Compound	Symmetry	Functional	B0 [GPa]
YScIr6B	F-43m	r2SCAN	253